| Crystal | Symmetry | Theory | ρ_a(300 K) [μΩ·cm] | ρ_c(300 K) [μΩ·cm] |
|---|---|---|---|---|
| La3NiPt2In3 | P-62m | PBEsol+SOC | 100 | 49 |